an O vacancy with added H near the interface of monoclinic HfO2(001) on amorphous SiO2, 0.6 Å into the amorphous SiO2 from interface 1
functional: hybrid DFT (HSE06)
remark: one site in one model; this method missed its lab check
isotropic Hf-177 hyperfine coupling of the atom with the most spin (charge state 0): -27.4 MHz